First-principles data

Within r2SCAN+rVV10, the (110) surface of Cs2YbCl4 (I4/mmm) (ending in half a plane of Cl over Cs2YbCl2, from the bulk band edges) is found to have an electron affinity of 2.4 eV.
Within DFT-HSE06, F_O in BaSn2O3 (#15) (site multiplicity 4, Wyckoff letter e, coordinates 0 0.63 0.25) is found to have a transition level above valence band (+1/-1) of 1.33 eV and a transition level below conduction band (+1/-1) of 0.39 eV.
Within DFT-r2SCAN, the (101) surface of EuAsO4 (I41/amd) (ending in Eu over 2 O) is found to have a surface energy of 1.0 J/m².
Within r2SCAN+U, BaV13O18 (#1) is found to have a net moment of 0.1 μB per atom.